According to r²SCAN, a Zn atom (bonded to 4 O; 4.00 Å from the defect) (the lower in coupling of 2 such) at an O vacancy (charge 0; the missing O was bonded to 3 Ga; nearest metals Ga at 1.4 Å, Ga at 1.6 Å, Ga at 2.3 Å, Ga at 3.4 Å and Zn at 3.4 Å) in gallium zinc oxide (amorphous, 2 Ga per 1 Zn) (remark: such values missed their lab check; a learned potential made the glass) has a ⁶⁷Zn quadrupole coupling C_Q (eQV_zz/h) of -28.6 MHz and a η (EFG) of 0.62. At the rev-vdW-DF2 level, substitutional F on the N site (F_N) in freestanding monolayer h-BN (remark: the conduction band edge is a weakly bound state; such values missed their lab check) shows a (2+/+) level's depth below the conduction band minimum of 5.11 eV, a (+/0) level's depth below the conduction band minimum of 5.03 eV and a (0/−) level's depth below the conduction band minimum of -0.14 eV. At the PBE0-D3(BJ)//ωB97X-D3(BJ) level, the gas-phase dissociation SiH2(AsH3) → SiH(AsH3) + H (remark: not checked against measurements) shows a bond dissociation energy (BDE) at 0 K of 3.07 eV. According to transition-state theory on rev-vdW-DF2//r²SCAN+rVV10, MoCl5 adsorbed on a full inhibitor layer of CF3COOH (bound by CF3COOH + OH* → C2O2F3* + H2O; 3.4 per nm²), less one molecule per cell, on amorphous SiO₂ with 4.1 OH/nm² (1.45 nm² supercell, gas pressure 10 Pa) (remark: not checked against measurements; one patch of a glass that a learned potential made; the slab has a lower form; with estimated vibrations) has a log10 θeq of the intact molecule at 400 °C, neglecting reactions of -9.2. At the ωB97X-D3(BJ) (ωB97X-V for some structures) level, the gas-phase oxidative addition MoCp(CO)(NO) + CH3CH2I → Mo(C2H5)CpI(CO)(NO) shows a ΔS‡ (298 K, 1 bar, singlet path, vs. separated reactants) of -185.5 J/(mol K) and a zero-point energy correction to the activation enthalpy from separated reactants (singlet pathway) of 0.4 kJ mol⁻¹. At the r²SCAN level, an O atom (bonded to 1 In and 2 Zn; 3.89 Å from the defect) at interstitial H (charge -1; as H on metal; nearest metals Ga at 1.6 Å, Zn at 2.4 Å, Ga at 3.3 Å, Zn at 3.4 Å and Zn at 3.5 Å) in amorphous InGaZnO₄ with a low mass density of 4.75 g cm⁻³ (remark: not checked against measurements; a learned potential made the glass; usually not the lowest form at this charge; without the cell's charged background, about 0.2 eV higher per unit of positive charge; with the core hole its sign may differ) shows an O 1s binding energy shift in the initial-state approximation, relative to the O mean in the pristine film of -0.23 eV and a ΔEB(O 1s, initial state) with respect to the same site in the defect-free cell of 0.04 eV. According to ωB97X-D3(BJ), the transition state for the gas-phase abstraction reaction ZrCl₄ + CH₃ → ZrCl₃ + CH₃Cl (S = 1/2 pathway) has a breaking Zr–Cl bond length of 2.36 angstrom, a MBO of the breaking Zr–Cl bond of 0.93, a distance between the C and Cl atoms of the bond being made of 2.08 angstrom and a Mayer bond order of the developing carbon–chlorine bond of 0.51. According to DD-RSH-CAM, a P(Sn) center in alpha-stannous oxide in P4/nmm, no. 129 (remark: this method missed its lab check) has a maximum stable charge state of 1 e and a minimum stable charge state of 0.00 e. At the r²SCAN+rVV10 level, the reaction GeH4(g) → GeH3* + H* (dissociative adsorption) at neighbouring atoms of two dimers in one row (bare Si and bare Si) on otherwise H-covered Si(001)-2×1 (2.36 nm² cell) (remark: the saddle may be that of another motion) shows a R(Ge-Si) in the transition-state geometry, new bond of 3.44 angstrom, a R(H-Si) in the transition-state geometry, new bond of 1.78 angstrom, a R(Ge-H) in the transition-state geometry, bond broken of 1.68 angstrom and a lower-bound estimate of the transition structure's imaginary frequency of 44 1/cm. At the DD-r²SCAN level, a Cᵢ center in monoclinic gallia (total magnetic moment 1 μB for q = +1 and 0 μB for q = 0, metastable configuration at q = +1) (remark: one charge is never the lowest (negative U)) shows a configuration coordinate displacement ΔQ for the +1/0 transition of 2.39 amu^½ Å and a largest atom displacement on changing charge state, +1/0 of 0.19 angstrom. At the HSE06 level, Mn on Si's site in 3C-SiC in F-43m (remark: less sure for a partly filled d or f shell; this method missed its lab check) shows a (+/0) level relative to the valence band maximum of 1.15 eV, a (+/0) level's depth below the conduction band minimum of 1.08 eV, a (0/−) level relative to the valence band maximum of 1.63 eV and a (0/−) level's depth below the conduction band minimum of 0.60 eV. According to RPBE on rescaled rev-vdW-DF2 geometries, Al-terminated RuAl(100) with one Al atom in the surface plane replaced by In (remark: the same calculation in rev-vdW-DF2 missed its lab check on pure metals) has a ΔE_sub (In from InH₃(g) − 3/2 H₂(g), Al to Al(s)) of -0.92 eV and a segregation energy E_seg with respect to the same type of site at a depth of 5.8 Å (negative if this site is favoured) of -1.35 eV.